{"compound": "ZrPtS2Se2", "system": "sheet, +3% uniaxial strain along a shortest lattice vector", "method": "MS2", "m_e* [m_0]": 0.42}